Computed values

- gas-phase reaction Ta(CF3)F4 → Ta(CF3)F3 + F: a collision-limit estimate on PBE0-D3(BJ) (remark: not checked against measurements) log10 of an upper bound on the high-pressure rate constant in s⁻¹ (200 °C) -44.3, log10 of an upper bound on the high-pressure rate constant in s⁻¹ (300 °C) -33.6, log10 of an upper bound on the high-pressure rate constant in s⁻¹ (400 °C) -26.1
- gas-phase reaction Ru(PF3)4 → Ru(PF3)3 + PF3: a collision-limit estimate on r2SCAN-D4//PBE0-D3(BJ) (remark: not checked against measurements; a ground state's spin is unsure) log10 of an upper bound on the high-pressure rate constant in s⁻¹ (200 °C) -1.3, log10 of an upper bound on the high-pressure rate constant in s⁻¹ (300 °C) 2.3
- gas-phase reaction NiI2 → NiI + I: a collision-limit estimate on CCSD(T)//PBE0-D3(BJ) (remark: not checked against measurements; spin-orbit coupling is treated only roughly; the program warned about an electronic state) log10 of an upper bound on the high-pressure rate constant in s⁻¹ (200 °C) -10.2, log10 of an upper bound on the high-pressure rate constant in s⁻¹ (300 °C) -5.5, log10 of an upper bound on the high-pressure rate constant in s⁻¹ (400 °C) -2.3
- gas-phase reaction Rh(OAc)3 → Rh(OAc)2 + OAc: a collision-limit estimate on PBE0-D3(BJ) (remark: not checked against measurements) log10 of an upper bound on the high-pressure rate constant in s⁻¹ (400 °C) -1.4